| crystal | symmetry | system | method | result | experimental value |
|---|---|---|---|---|---|
| Sr4(CN2)N2 | No. 62 | - | HSE | theoretical direct band gap 2.27 eV; theoretical band gap in the presence of spin-orbit coupling 2.14 eV | - |
| Ge2SeS | Pmc21 | - | r²SCAN+D4 | mean atomic volume 22.6 Å3/atom | - |
| calcium thallium nitride Ca3TlN | No. 221 | (100) facet | GGA-PBEsol | surface formation energy 0.67 J/m^2 | - |
| m-lithium manganese dioxide | - | - | HSE | theoretical band gap 3.70 eV | - |
| (01-15)-oriented CuGePSe surface | No. 160 | - | r²SCAN | surface formation energy 0.59 J/m^2 | - |
| (01-11)-oriented intermetallic ErPd3Zn2 surface | No. 164 | - | r²SCAN | E_vac − E_F 4.14 eV | - |
| Ru2Pt | I4/mmm | - | r²SCAN+rVV10 | bulk elastic modulus 318 GPa | - |
| Cu2MgSiSe4 | No. 82 | - | r²SCAN+rVV10 | ρ 4.74 g/cm^3; energy above the convex hull of competing phases 30 meV atom⁻¹; cohesive energy (E_coh) 3.82 eV atom⁻¹ | Cu2MgSiSe4 (orthorhombic, Pmn21): density = 4.676 g/cm³ (single crystal, calculated from X-ray cell) |